OH-terminated amorphous SiO2 (4.1 OH nm⁻²), tetrakis(dimethylamido)hafnium adsorbed on a full inhibitor layer of butylphosphonic acid (bound by BuPO3H2 + OH* → PC4H10O3* + H2O; 3.4 per nm²), 1.45 nm² supercell, gas pressure 10 Pa / transition-state theory on ωB97M-V//r²SCAN+rVV10 (remark: not checked against measurements; one patch of a glass that a learned potential made; the slab has a lower form; with estimated vibrations) / log10 of the equilibrium fractional coverage by the intact molecule, ignoring reactions (250 °C) -8.5
gas-phase reaction Mg(acac)2 → Mg(acac) + acac, acac: acetylacetonato / ωB97M-V//PBE0-D3(BJ) (remark: not checked against measurements) / bond dissociation enthalpy at 298 K 531.4 kJ/mol / Gibbs energy of reaction at 298 K and 1 bar 468 kJ/mol / Gibbs energy of reaction at 500 K and 1 bar 422 kJ/mol / Gibbs energy of reaction at 700 K and 1 bar 377 kJ/mol
hydroxylated m-ZrO2(-111) slab carrying 4.5 bridging OH per nm², reaction [C4H9S]* + MoCl5 → Cl* + [C4H9S]MoCl4 at a full inhibitor layer of butanethiol (bound by BuSH + OH* → C4H9S* + H2O; 3.0 per nm²), less one molecule per cell,, in-plane cell area 1.33 nm² / optB88-vdW//r²SCAN+rVV10 (remark: not checked against measurements; in the adsorbed product the ligand only bridges to the surface) / reaction energy (from the separated reactants to the adsorbed products) -2.22 eV
gas-phase ion-pair formation e⁻ + Rh(MeCp)(C4H6) → Rh(C4H6)⁺ + MeCp⁻ + e⁻, ligand: butadiene / ωB97M-V//ωB97X-D3(BJ) (remark: not checked against measurements) / thermochemical threshold energy at 0 K 8.85 eV
non-crystalline In–Ga–Zn oxide with [In]:[Ga]:[Zn] = 3:2:1, Zn atom (bonded to 4 O at 1.91 to 2.12 Å), undefected host, quenched structure no. 1 / DFT (r2SCAN) (remark: such values missed their lab check; a learned potential made the glass) / quadrupole coupling C_Q of ⁶⁷Zn 16.9 MHz / field-gradient asymmetry η 0.59
gas-phase dissociative ionization e⁻ + SeCl(SMe) → Se(SMe)⁺ + Cl + 2 e⁻ / PBE0-D3(BJ)//ωB97X-D3(BJ) (remark: not checked against measurements) / thermochemical threshold energy at 0 K 10.92 eV
O vacancy with added H near the interface of nitrided SiO2 on the polar faces of 4H-SiC, 0.9 Å into the amorphous SiO2 from interface 1, the Si face, (0001), of 4H-SiC against nitrided SiO2 / hybrid DFT (HSE06) (remark: one site in one model; the passivant doesn't stay bonded at the defect; the defect moves or rebonds away from this site; this method missed its lab check) / isotropic Si-29 hyperfine coupling of the atom with the most spin (charge state +2) -446.6 MHz
one Ni atom on an ideal, vacancy-free GaS ML membrane (freestanding) / RPBE on r²SCAN+rVV10 geometries (remark: not checked against measurements) / barrier to pass through the sheet from its deepest site 1.63 eV
isolated neutral Al–Cl atom pair, lowest state identified, spin-unrestricted SCF / scalar-relativistic r²SCAN / net number of unpaired spins (0.9 Å apart) 0.00 / net number of unpaired spins (1 Å apart) 0.00 / net number of unpaired spins (1.1 Å apart) 0.00 / net number of unpaired spins (1.2 Å apart) 0.00 / net number of unpaired spins (1.3 Å apart) 0.00 / net number of unpaired spins (1.4 Å apart) 0.00
V_O-2H complex in a-InZnO with In:Zn = 1:1, mean across sites / DD-PBE0 (remark: a learned potential made the glass; not checked against measurements) / reaction energy per H of filling the vacancy from H2 gas (negative if favourable) (charge 0 when empty and 0 when filled, Fermi level at the conduction band minimum) 0.32 eV / reaction energy per H of filling the vacancy from H2 gas (negative if favourable) (charge +2 when empty and 0 when filled, Fermi level at the conduction band minimum) 0.31 eV
Si, O-Zn pair (O(i)–Zn(Si)), charge 0, C2v symmetry, local vibrational mode: the only one / DFT (r2SCAN) / harmonic wavenumber 755 cm-1 / harmonic wavenumber (64-site cell, one k-point) 754 cm-1 / harmonic wavenumber (¹⁸O in place of ¹⁶O at the defect's O) 721 cm-1
fcc iridium (100) with a clean, smooth surface, surface cell area 118 Å² / PBEsol with spin–orbit coupling + Boltzmann transport (remark: the same calculation in r2SCAN missed its lab check) / diffuseness 1 - p of electron scattering (share of drift momentum lost, 0 if specular) 0.269 / added resistivity times thickness per surface of a thick film 2.07 μΩ cm nm / diffuseness 1 - p of electron scattering (share of drift momentum lost, 0 if specular) (before relaxation) 0.275 / added resistivity times thickness per surface of a thick film (if it were fully diffuse) 7.69 μΩ cm nm
antipolar Pbca-ZrO2 with 6.25% of the host cations replaced by aluminum and 1.56% of the oxygen sites left vacant to compensate, in-plane cell vectors of the polar phase's (001) plane scaled by -1% biaxial strain, own orientation of lowest energy, one special quasi-random Zr30Al2O63 cell / HSE06 on r²SCAN+rVV10 geometries (remark: not checked against measurements) / energy relative to the polar Pca21 film 8.2 meV per formula unit
aqueous conversion of [InI(H2O)5]²⁺ (octahedral, singlet) to [InI(H2O)6]²⁺ (pentagonal bipyramidal, singlet), water gained or lost referenced to the liquid / r²SCAN-D4/SMD//B3LYP-D4 with no outer waters (remark: not checked against measurements) / standard Gibbs energy change at 25 °C 14.6 kJ/mol
clean (111) surface of platinum, one impact of a neutral 6.8 eV Xe atom, θ_i = 45° from the normal, impact parameters b_1 = 1.53 Å and b_2 = 1.54 Å (both top-layer Pt), T_s = 0 K, at F_max on the projectile / r²SCAN+rVV10 on r²SCAN geometries (remark: not checked against measurements; one trajectory, not a mean) / potential energy (relative to the slab at rest and the projectile far away) 2.15 eV
gas-phase dissociative ionization e⁻ + IrH(chd) → Ir(chd) + H⁺ + 2 e⁻, chd: 1,3-cyclohexadiene / ωB97M-V//ωB97X-D3(BJ) (remark: not checked against measurements) / thermochemical threshold energy at 0 K 17.27 eV